Simulation summary

Within LAK on r²SCAN geometries, cubic In2O3 (space group Ia-3) in which Mo replaces 1.56% of the In atoms (4.8×10²⁰ cm⁻³) (uncharged dopants in a regular array, each next to 6 oxygen atoms, r2SCAN lattice as before doping, point symmetry -3 at the dopant, SOC ignored) (remark: not checked against measurements; another form is close in energy, and other methods may prefer it; dopant states pin the Fermi level, so the carrier count is an estimate) is found to have an εF − εc of 0.410 eV.
the dissociation of adsorbed H2 into 2 adsorbed H on Al-terminated Al3Ta(110) precovered with Cl at 8.6 atoms/nm² (surface cell area 1.4 nm²) was studied in harmonic transition-state theory on RPBE//rev-vdW-DF2 (remark: the layer has a lower arrangement that the search missed; the surface itself rearranges; may include a further rebuilding of the surface; the saddle is mainly another motion than the bond's breaking), where its log10 of the reactive sticking probability at 300 °C, assuming no blocking by the layer equals -10.0.
The etch step COF2(g) → COF (on 1 Ge) + F (on 1 Ge) (COF2 breaking its C-F bond) on bare Ge(111), with adatoms and rest atoms (2×2) (1.66 nm² surface cell) was studied in r²SCAN+rVV10 (remark: not checked against measurements; other bonds change too), where its kinetic barrier relative to an intermediate state equals 0.60 eV, its ΔETS vs. isolated reactants equals -0.07 eV, its reverse activation barrier equals 1.50 eV and its effective activation energy Ea,eff (greatest rise from any state to any later state) equals 0.60 eV.
a slab model of the monoclinic ZrO2 (-111) surface (P21/c, free-standing, 6 cation layers) (H2O-covered faces (2 per face), doped with 1 Sr on Zr sites and 1 O vacancy per 44 Å² cell, dopants one cation layer below the surface) was studied in r²SCAN+rVV10 (remark: not checked against measurements), where its layer-resolved mean bond-vector change on doping, cation layer 1 from the dopant side equals 0.23 Å, its layer-resolved mean bond-vector change on doping, cation layer 2 from the dopant side equals 0.53 Å, its layer-resolved mean bond-vector change on doping, cation layer 3 from the dopant side equals 0.10 Å, its layer-resolved mean bond-vector change on doping, cation layer 4 from the dopant side equals 0.03 Å, its layer-resolved mean bond-vector change on doping, cation layer 5 from the dopant side equals 0.01 Å and its layer-resolved mean bond-vector change on doping, cation layer 6 from the dopant side equals 0.00 Å.
Within r²SCAN on HSE06 geometries, Ti on Al's site next to Zr on Al's site in wurtzite AlN (P63mc) (charge +1, spin 1/2, about Cs symmetry, nucleus: Ti with 4 N at 1.94 to 2.07 Å, part of the defect and with the most spin) (remark: transition-metal guests' couplings missed their lab check; the orbital term is left out, and may be large; in a test radical the isotropic part was over 25% off the all-electron value) is found to have an axial component of the ⁴⁷Ti hyperfine tensor, (A∥ − a_iso)/2 of 12.5 MHz.
In-site vanadium in indium monoarsenide (1×10^20 uncharged defects per cm³, each with 2 unpaired electrons) was studied in HSE06 (partly with r²SCAN force constants) + T-matrix and Boltzmann transport (remark: the same calculation in r2SCAN missed its lab check; leaves out scattering by the defect's spin or reorientation), where its average phonon-defect scattering rate at 0.5 THz due to the mass difference only equals 0.017 ns⁻¹, its average phonon-defect scattering rate at 1 THz due to the mass difference only equals 0.36 ns⁻¹, its average phonon-defect scattering rate at 1.5 THz due to the mass difference only equals 4.1 ns⁻¹ and its average phonon-defect scattering rate at 2 THz due to the mass difference only equals 25 ns⁻¹.
the aqueous cleavage of the In-O bond of In(OH)2(H2O)-OIn(OH)2(H2O) (a cluster model of In2O3) by acid hydrolysis with H3O⁺ (3 further explicit waters, etchant at 1 mol/L, hydrolysis) was studied in PBE0-D3(BJ)/SMD//B3LYP-D4 (remark: this method missed its lab check; includes the metal's uptake of water; the metal may hold too few waters; forms with a further bridge, which can be much lower, were left out), where its Gibbs free energy of the reactant complex relative to the separated reactants at 25 °C equals -81.4 kJ mol⁻¹ and its Gibbs free energy of activation for In–O bond cleavage at 25 °C relative to the separated reactants equals -34.5 kJ mol⁻¹.
wet OH⁻ etch of the Si-O bond of Si(OH)3-OAl(OH)3⁻ (Al-silicate cluster) (3 additional explicit water molecules, 1 M etchant, associative mechanism) was studied in PBE0-D3(BJ)/SMD//B3LYP-D4 (remark: this method missed its lab check; continuum solvation is poor at so high a charge; the metal has fewer neighbors than in many solids, so may react far more easily than its film; the metal may hold too few waters; forms with a further bridge, which can be much lower, were left out), where its log10 of the Eyring rate constant per bond (s⁻¹) at 25 °C and 1 M etchant equals -0.4.
hexafluorobutadiene adsorbed on bare hexagonal La2O3(0001) (undissociated, 0.83 molecules/nm²) was studied in r²SCAN+rVV10 (remark: at best metastable, as a reacted form is lower in r2SCAN+rVV10), where its adsorption-induced deformation energy of the surface equals 2.12 eV, its energy cost of distorting the adsorbate from its free geometry to its adsorbed geometry equals 4.72 eV, its adsorbate-surface interaction energy E_int at the adsorbed geometry equals -8.82 eV and its non-local van der Waals contribution to the adsorption energy equals -0.45 eV.
One impact of a neutral 75 eV Ar atom on fluorinated monoclinic HfO2(-111) at a coverage of 18.3 F nm⁻² (impinging along the normal 0.1 Å from the top atom (F), path 0.08 Å from F raised 1.8 Å above the top and 0.69 Å from Hf at the top, 0 K substrate) was studied in r²SCAN molecular dynamics (remark: one trajectory, not a mean), where its maximum depth d_max of Ar below the topmost host atom (negative above it) equals -2.11 Å, its nearest approach of the impinging particle to any fluorine atom equals 1.14 Å, its nearest approach of the impinging particle to any hafnium atom equals 2.40 Å, its maximum O recoil energy in the slab equals 2.71 eV, its maximum Hf recoil energy in the slab equals 14.55 eV and its maximum F recoil energy in the slab equals 44.80 eV.
Within DD-PBE0 on HSE06 geometries, a Cu_i-C_O pair in alpha-aluminum(III) oxide (charge 0, spin 1/2, about C1 symmetry, nucleus: Cu with 1 C at 1.91 Å, 5 O at 2.04 to 2.10 Å and 2 Al at 2.21 to 2.23 Å, part of the defect and with the most spin) (remark: transition-metal guests' couplings missed their lab check; much of the isotropic part may be the PAW potential's error; the orbital term is left out, and may be large) is found to have a copper-63 isotropic hyperfine parameter of 450 MHz.
the elementary step Al(CH3)F* → Al(CH3)* + F* on D0₂₃-type ZrAl3(110) with Al termination was studied in RPBE//rev-vdW-DF2, where its barrier height from the adsorbed reactant to the transition state equals 0.38 eV.
the aqueous cleavage of the Y-O bond of YF2(H2O)-OY(OH)2(H2O) (a cluster model of Y2O3) by H2O2 (keeping its O-O bond) (3 further explicit waters, etchant at 1 mol/L, a path on which the metal first binds the new group) was studied in LC-ωPBE-D3(BJ)/SMD//B3LYP-D4 (remark: this method missed its lab check; includes the metal's uptake of water; the metal may hold too few waters; forms with a further bridge, which can be much lower, were left out), where its relative Gibbs energy of the post-reaction complex (25 °C, separated reactants as zero) equals -67.2 kJ mol⁻¹.
Within B3LYP-D4/C-PCM with no outer waters, aqueous [Ge(C9H6NO)(OH)3] (trigonal bipyramidal, singlet, ligand bound by 1 phenolic O and 1 ring N; ligand, in any protonation state: 8-hydroxyquinolinate) is found to have a distance from the most positive H to its bonded O atom of 0.971 Å, a zero-point energy (ZPE) of 452.4 kJ mol⁻¹ and a coordination number of germanium of 5.
The band of the Si-O stretch of OH bonded to Si (mixed with the motion of the slab's own bonds; the lower in wavenumber of 2 such; 2 modes per cell) at the reacting site before the step O-H* + O-HfBr3* → (O)2HfBr2* + HBr (earlier: HfBr4 binds at O-H and loses Br as HBr) on SiO2 (amorphous, surface OH: 4.1 nm⁻²) (cell area 1.5 nm²) was studied in r²SCAN+rVV10 (remark: such values missed their lab check in r2SCAN+rVV10; one small patch, and a learned potential made the glass), where its ω_harm (intensity-weighted mean) equals 974 cm-1 and its harmonic band position after H → D exchange equals 956 cm-1.
Within rev-vdW-DF2, an antiparallel bilayer of CdI2-type ZnBr2 on ZrS2 sliding from AbC AcB to AbC BaC stacking (atomic planes listed from the bottom, A/B/C for anions, layers strained to share one in-plane unit cell) (remark: not checked against measurements) is found to have a lattice parameter of 3.691 Å, a Δ(V_vac,top − V_vac,bottom) of -48.7 mV and a switchable 2D polarization (half the absolute change in out-of-plane dipole moment per unit area) of 0.216 pC/m.
An O atom (bonded to 2 In, 1 Ga and 1 Zn; 2.94 Å from the defect) at an O vacancy holding one H (charge -1; as H on metal; the missing O was bonded to 1 In, 1 Ga and 1 Zn; nearest metals Ga at 1.8 Å, Zn at 2.5 Å, In at 2.6 Å, Zn at 3.0 Å and In at 3.5 Å) in a-InGaZnO (In:Ga:Zn = 4:2:3) was studied in DFT-r2SCAN (remark: such values missed their lab check; a learned potential made the glass; it may ionize in a larger cell; metals trap two of the electrons, and in HSE06 such forms are almost never as stable as charge +1; the sign means little, as η is near 1), where its ¹⁷O quadrupolar coupling constant C_Q equals -1.99 MHz and its electric-field-gradient (EFG) asymmetry η equals 0.97.
the elementary step HCOOH* → COOH* + H* on N(CH3)2-covered Mo(110) with 4.5 preadsorbed N(CH3)2 per nm² (surface cell area 1.12 nm²) was studied in RPBE//rev-vdW-DF2 (remark: the layer rearranges into a higher form than its reference, and a lower one may exist), where its transition-state energy relative to the separately adsorbed products equals 0.92 eV and its ΔEa,app (covered − clean), with gas-phase reference states equals 1.06 eV.
Within r²SCAN on HSE06 geometries, C on O's site next to W on Hf's site in HfZrO4 (Pc) (polar orthorhombic phase, Hf and Zr in alternate (001) planes, charge +1, spin 1/2, on the O site with 2 Hf and 1 Zr at a mean 2.11 Å, about C1 symmetry, nucleus: W with 1 C at 1.85 Å and 6 O at 1.99 to 2.28 Å, part of the defect, 1.85 Å from the atom with the most spin) (remark: transition-metal guests' couplings missed their lab check; this charge is never the stable one; the orbital term is left out, and may be large; the isotropic part lacks core polarization; in a test radical the isotropic part was over 25% off the all-electron value) is found to have a ¹⁸³W anisotropic HFCC (A∥ − A_iso)/2 of -7.12 MHz.
Within RPBE//r²SCAN+rVV10, the reaction Co* + 2 Cl* + DME(g) → CoCl2(DME)(g) (DME = 1,2-dimethoxyethane) at the added Co atom (originally bonded to 4 Cl) on CoCl2(10-14) with a single CoCl2 unit added (1.49 nm² surface cell) (remark: not checked against measurements; its electronic state is in doubt) is found to have an overall energy of reaction per atom etched of -0.32 eV.
A Ga atom (bonded to 4 O; 3.91 Å from the defect) at an O vacancy holding one H (charge -1; as H on metal; the missing O was bonded to 2 In and 2 Zn; nearest metals Zn at 1.8 Å, Zn at 2.0 Å, In at 2.1 Å, In at 2.6 Å and Zn at 3.8 Å) in non-crystalline InGaZnO4 was studied in DFT-r2SCAN (remark: not checked against measurements; a learned potential made the glass; it may ionize in a larger cell; metals trap two of the electrons, and in HSE06 such forms are almost never as stable as charge +1; without the cell's charged background, about 0.2 eV higher per unit of positive charge; with the core hole its sign may differ), where its Ga 1s BE shift (initial state only) vs. mean Ga BE of the defect-free film equals -0.06 eV and its Ga 1s BE shift (initial state only, same atom, defective minus pristine) equals 0.09 eV.
Within rev-vdW-DF2, an ordered monolayer of the thiol C6H5F9S (R-SH → RS* + ½ H2, R = 1H,1H,2H,2H-perfluorohexyl) on (0001) face of bare ruthenium (remark: not checked against measurements; a small difference, which magnifies errors) is found to have an incremental reaction energy per added molecule (2.27 → 2.65 nm⁻², negative if exothermic) of -3.1 eV and an incremental reaction energy per added molecule (2.65 → 3.17 nm⁻², negative if exothermic) of -2.3 eV.
Within PBEsol (partly with r²SCAN force constants) + T-matrix and Boltzmann transport, C_i in gallium monophosphide (charge state +1, 1 unpaired electron, free-carrier scattering neglected, defect concentration 1 × 10²⁰ cm⁻³) (remark: the same calculation in r2SCAN missed its lab check on dopants that give free carriers; the defect's scattering is probably a little low; leaves out scattering by the defect's spin or reorientation; from a small supercell, whose images affect the defect strongly) is found to have a phonon thermal conductivity kph at room temperature for a Casimir length of 20 nm of 5.95 W m⁻¹ K⁻¹, a phonon thermal conductivity kph at room temperature for a Casimir length of 100 nm of 11.4 W m⁻¹ K⁻¹ and a phonon thermal conductivity kph at room temperature for a Casimir length of 1000 nm of 19.0 W m⁻¹ K⁻¹.
the aqueous cleavage of the Ta-N bond of TaO(OH)2-NHTaO(OH)2 (a cluster model of the oxidised surface of a nitride of Ta) by acid hydrolysis with H3O⁺ (3 further explicit waters, etchant at 1 mol/L, hydrolysis) was studied in PBE0-D3(BJ)/SMD//B3LYP-D4 (remark: this method missed its lab check; includes the metal's uptake of water; the metal may hold too few waters; forms with a further bridge, which can be much lower, were left out), where its Gibbs free energy of the reactant complex relative to the separated reactants at 25 °C equals -102.0 kJ mol⁻¹, its Gibbs free energy of activation for Ta–N bond cleavage at 25 °C relative to the separated reactants equals -56.9 kJ mol⁻¹ and its relative Gibbs energy of the post-reaction complex (25 °C, separated reactants as zero) equals -155.8 kJ mol⁻¹.
Within ωB97M-V/SMD//B3LYP-D4, the cleavage of the Si-N bond in SiH(OH)2-NHSiH3 (Si3N4 cluster model) by aqueous HF in the presence of HCl (3 extra explicit H2O, [preassociated etchant] = 1 M, associative mechanism) (remark: this method missed its lab check; ωB97M-V's Si-N barriers are far below those from measured etch rates) is found to have an activation free energy at 25 °C (largest rise from the reactants or any earlier minimum) of 22.2 kJ mol⁻¹ and a log10 of the per-bond transition state theory rate in s⁻¹ at 25 °C with 1 M preformed etchant complex of 8.9.
Within PBEsol on HSE06 geometries, Cr_Ti in rutile (titanium(IV) oxide) (charge +1, spin 1/2, about C1 symmetry, nucleus: O with 1 Cr at 1.91 Å and 2 Ti at 1.96 to 1.99 Å, 1.91 Å from the atom with the most spin) is found to have an isotropic hyperfine interaction with the oxygen-17 nucleus of 2.87 MHz, an anisotropic ¹⁷O hyperfine coupling constant b (A∥ = a + 2b) of -5.04 MHz, a ¹⁷O quadrupole coupling constant of -2.60 MHz and a ∫(ρ↑ − ρ↓) dV over the atom's Voronoi cell of 0.009 electrons.
A F_C-As_Si pair in 4H-carborundum (P63mc, no. 186) (4H polytype, charge +1, spin 1/2, on the hexagonal site of Si and the quasi-cubic site of C, about C1 symmetry, nucleus: Si with 4 C at 1.88 to 1.89 Å, 2.94 Å from the atom with the most spin) was studied in r²SCAN on HSE06 geometries (remark: the isotropic part lacks core polarization), where its Si-29 contact hyperfine constant equals -40.5 MHz and its silicon-29 dipolar hyperfine coupling constant (A∥ − A_iso)/2 equals -2.25 MHz.
Within r²SCAN+rVV10 on rescaled PBEsol geometries, atomic oxygen adsorbed on the (111) surface of cobalt metal (Fm-3m, no. 225) (unreconstructed stepped (332) surface, 11.3 Å wide terraces, close-packed B steps with triangular microfacets, O adsorbed in fcc hollows at the terrace center every 7.3 Å parallel to the step, each bound to 3 terrace Co) (remark: not checked against measurements; a single point with large forces left, so relaxing it would change the energy) is found to have a ΔE vs. lowest-energy terrace site of 0.03 eV.
O in-diffusion at Si/Ti-terminated Ti5Si3(0001) (adsorbed oxygen at 4.2 atoms per nm² (2 per cell), only the most loosely bound atom leaving the adlayer, from its most favorable surface site to its most favorable site at most 2.15 Å below the surface) was studied in r²SCAN+rVV10 + harmonic transition-state theory on rescaled rev-vdW-DF2 geometries and vibrations (remark: not checked against measurements; the slab may have a lower magnetic state; the saddle leads to a state with another adatom moved), where its rate constant at 200 °C expressed as log₁₀(k/s⁻¹) equals -1.0, its rate constant at 300 °C expressed as log₁₀(k/s⁻¹) equals 1.4 and its rate constant at 400 °C expressed as log₁₀(k/s⁻¹) equals 3.1.
Ga-on-As defect near the interface of Al2O3 on an As-terminated GaAs(001) substrate (6.5 Å into the GaAs from interface 2, the lower As-terminated (001) face of GaAs against Al2O3, at a site bonded to 4 Ga, Fermi level at the VBM of GaAs, against α-Ga and grey As) was studied in DFT-r2SCAN (remark: one site in one model; not converged with the cell's size; not checked against measurements), where its formation energy of the defect with charge q = +1 equals 2.84 eV and its formation energy of the defect with charge q = 0 equals 2.26 eV.
The reaction O-H* + Ta(NMe2)5 → O-Ta(NMe2)4* + HNMe2 (first ligand exchange) on hydroxylated cubic bixbyite In2O3(111) with 3.4 bridging OH groups per nm² (1.78 nm² surface cell) was studied in rev-vdW-DF2//r²SCAN+rVV10 (remark: r2SCAN+rVV10 missed its lab check on barriers; a barrierless path may exist; charge probably enters the slab's conduction band, so it's sensitive to the k-mesh and method; the path ends above the lowest product, and the step's own rise may be far lower), where its effective energy barrier including the desorption step (largest climb from any state to any later state) equals 0.56 eV.
Within DFT-HSE06, Mg on Ga's site with added H near the interface of amorphous SiO2 on amorphous InGaZnO4 (2.7 Å into the amorphous InGaZnO4 from interface 1) (remark: one site in one model) is found to have a net spin moment, q = +2 of 0.00 Bohr magnetons.